r2SCAN+rVV10 on rev-vdW-DF2 geometries gives an ordered monolayer of the alkyne C6H10 (R-C≡CH → RCC* + ½ H2, R = butyl) on clean cobalt (0001) surface (remark: not checked against measurements; a small difference, which magnifies errors) a ΔE per added molecule (3.81 → 4.76 molecules/nm², ΔE < 0 favorable) of -2.2 eV and a ΔE per added molecule (4.76 → 5.44 molecules/nm², ΔE < 0 favorable) of -1.3 eV.